DFT results

HfZrO4 (space group Pc), Al on Hf's site next to C on O's site, polar orthorhombic phase, Hf and Zr in alternate (001) planes, charge 0, spin 1/2, on the O site with 2 Hf and 1 Zr at a mean 2.11 Å, about C1 symmetry, nucleus: Zr with 7 O at 2.03 to 2.78 Å and 1 C at 2.31 Å, 2.31 Å from the atom with the most spin by DD-PBE0 on HSE06 geometries => quadrupole coupling eQVzz/h of ⁹¹Zr 23.9 MHz, net spin on the atom (in its Voronoi cell) 0.002 electrons